{"compound": "amorphous ternary oxide containing gallium and zinc in a mole ratio of 2 to 1", "system": "Ga atom (neighbours O at 1.83, 1.84, 1.88 and 1.92 Å; nearest metal Ga at 3.09 Å; 2.63 Å from the defect) at an O vacancy (charge +2; the missing O was bonded to 2 Ga and 1 Zn; nearest metals Ga at 2.3 Å, Ga at 2.5 Å, Ga at 2.6 Å, Zn at 3.1 Å and Ga at 3.4 Å)", "method": "HSE06 on r²SCAN geometries", "remark": "such values missed their lab check; a learned potential made the glass", "NQCC C_Q for Ga-71 [MHz]": -19.5, "quadrupole asymmetry parameter η": 0.27}
{"compound": "amorphous ternary oxide containing indium and zinc in a mole ratio of 2 to 1", "system": "O atom (neighbours In at 2.09 Å (which has 5 O), In at 2.13 Å (6 O), In at 2.22 Å (6 O), In at 2.23 Å (6 O)), defect-free, melt-quenched sample 2, broadened by 1 eV, energy scale aligned to the experimental peak of ZnO", "method": "r²SCAN with a full core hole", "remark": "such values missed their lab check; a learned potential made the glass", "O K-edge absorption onset at a cross section of 0.25 Mb [eV]": 531.98, "O K-edge XAS intensity-weighted average energy (IWAE, 528–548 eV) [eV]": 538.24, "E_peak (O K-edge XAS, peak 1 of 2) [eV]": 533.6, "energy of the 2nd of 2 peaks in the O K-edge XANES [eV]": 538.7}
{"compound": "single Sc atom on freestanding 1T-TiS₂ monolayer with two S vacancies at nearest sites on opposite faces", "system": "at the relaxed adatom position", "method": "r²SCAN+rVV10", "remark": "this method missed its lab check", "out-of-plane distance from the center plane of the sheet [Å]": 2.21}
{"compound": "1 ML H on diamond(111), i.e. one H atom per top-layer C atom", "system": "etch step (*C)2CH2 → the surface without it + CH2(g) (CH2 leaving; once the site has reacted with 1 H2), A_cell = 0.88 nm²", "method": "transition-state theory on rev-vdW-DF2//r²SCAN+rVV10", "remark": "r2SCAN+rVV10 missed its lab check on barriers; a spin crossing wasn't calculated; the path was followed in a higher electronic state", "log (base 10) of the elementary rate constant for barrier crossing, in 1/s, at a temperature of 25 °C": -49.0, "log (base 10) of the elementary rate constant for barrier crossing, in 1/s, at a temperature of 250 °C": -21.5, "log (base 10) of the elementary rate constant for barrier crossing, in 1/s, at a temperature of 600 °C": -6.6}
{"compound": "PF adsorbed on the Rh(100) surface", "method": "rev-vdW-DF2", "net charge of the adsorbed species by Bader analysis [e]": 0.06, "work function shift on adsorption at 1 adsorbate per 1.16 nm² [eV]": 0.20, "harmonic ν_max of the adsorbate [cm^-1]": 779}
{"compound": "(2×1)-reconstructed Si(100) surface with each dimer atom capped by a single H", "system": "etch step (*Si)2(*SiH)SiH + Br(g) → (*Si)2(*SiH)Si• + HBr(g) (Br• taking H), A_cell = 1.18 nm²", "method": "r²SCAN+rVV10", "remark": "not checked against measurements; the product is barely a minimum; without the halogen atom's spin-orbit coupling", "reaction energy from separated reactants to adsorbed products [eV]": -0.81}
{"compound": "amorphous ternary oxide containing indium and gallium in a mole ratio of 1 to 2", "system": "In atom (with a share of the trapped electrons; neighbours O at 2.12, 2.19 and 2.28 Å; H at 2.18 Å; nearest metal In at 2.87 Å; 2.06 Å from the defect) at an O vacancy holding one H (charge -1; as H on metal; the missing O was bonded to 1 In and 2 Ga; nearest metals Ga at 1.8 Å, In at 2.1 Å, Ga at 2.4 Å, In at 3.0 Å and Ga at 3.6 Å)", "method": "HSE06 ΔSCF on r²SCAN geometries", "remark": "not checked against measurements; a learned potential made the glass; it may ionize in a larger cell; metals trap two of the electrons, and in HSE06 such forms are almost never as stable as charge +1; without the cell's charged background, about 0.2 eV higher per unit of positive charge", "ΔBE(In 3d) relative to the In mean in the defect-free film [eV]": -0.75}
{"compound": "cyclo[CH₂CH₂CH₂CH₂CH₂CH₂CHCH]* → cyclo[CH₂CH₂CH₂CHCH₂CH₂CHCH]* + H* on Pt(111)", "method": "rev-vdW-DF2", "transition-state C–H bond length for the bond being broken [Å]": 1.48, "magnitude of the TS imaginary frequency with the slab atoms held fixed [cm^-1]": 891, "q_ads(TS), net Bader charge [e]": 0.26, "zero-point energy correction to the forward activation energy [eV]": -0.21}
{"compound": "orthorhombic Mo₂C", "space_group": "Pbcn", "system": "vanadium diffusing by the vacancy mechanism, Mo-site substitution plus Mo vacancy, a < c < b cell convention", "method": "PBEsol on r²SCAN geometries", "remark": "the same calculation in r2SCAN missed its lab check; a structure wasn't relaxed in its final electronic state", "Ea for diffusion at constant cv [eV]": 2.67}
{"compound": "tetragonal GeO₂", "system": "W at the Ge position, total magnetic moment 1 μB for q = +1 and 2 μB for q = 0", "method": "HISS", "remark": "such values missed their lab check", "Eem^vert (e⁻ capture, initial q = +1) [eV]": 0.26, "Franck-Condon photoionization energy for electron release from charge 0 [eV]": 2.13, "Eem^vert (h⁺ capture, initial q = 0) [eV]": 2.91, "vertical optical transition energy for hole ionization at q = +1 [eV]": 4.78}
{"compound": "a-In–Ga–Zn–O with cation ratio In:Ga:Zn = 1:4:1", "system": "Ga atom (bonded to 4 O; 3.73 Å from the defect) at an O vacancy (charge +2; the missing O was bonded to 1 In, 2 Ga and 1 Zn; nearest metals Ga at 1.9 Å, Zn at 2.2 Å, In at 2.3 Å, Ga at 2.4 Å and Ga at 3.5 Å)", "method": "r²SCAN", "remark": "such values missed their lab check; a learned potential made the glass; includes a lasting rearrangement of the glass", "NQCC C_Q for Ga-71 [MHz]": -19.0, "quadrupole asymmetry parameter η": 0.84}
{"compound": "cubic AlOs", "space_group": "Pm3̄m", "system": "Cl at a vacancy of Os near Os on Al's site", "method": "RPBE + defect scattering theory", "remark": "not checked against measurements; spin-orbit coupling would change it", "residual resistivity per atomic percent in the dilute limit [μΩ cm per at.%]": 15.7}